{"compound": "Ti diffusion along the fcc Al Σ3[1-10](112) STGB", "method": "r²SCAN", "remark": "this method missed its lab check", "energy of the segregated solute minus that at its most stable site in bulk Al [eV]": -0.19}